Computed values

wurtzite GaN [P6_3mc], Mn_Ga, charge 0, spin 2, about C3v symmetry, nucleus: Ga with 4 N at 1.94 to 1.97 Å, 3.17 Å from the atom with the most spin, mean of 3 alike by HSE (remark: the isotropic part lacks core polarization) -> ⁶⁹Ga principal hyperfine coupling constant (smallest in magnitude) 16.8 MHz, intermediate-magnitude principal value of the ⁶⁹Ga hyperfine tensor 17.1 MHz, largest-magnitude principal value of the ⁶⁹Ga hyperfine tensor 20.4 MHz